Calculated properties

monoclinic H1 Na1 O1 (space group P2_1) | r2SCAN meta-GGA | formation energy: -1.4 eV per atom; vs observed: H1 Na1 O1 (α, Cmcm): formation enthalpy -426.6 kJ/mol, or -1.474 eV/atom (298 K)